{"formula": "tetragonal SnCuNi", "sg": "I4mm", "case": "under an applied pressure of 8 GPa", "xc": "LDA", "atomic volume [Å³/atom]": 13.1}
{"formula": "FeSi", "sg": "P21/c", "case": "-0.8% uniaxial strain along [100]", "xc": "PBEsol", "atomic volume [Å³/atom]": 10.7}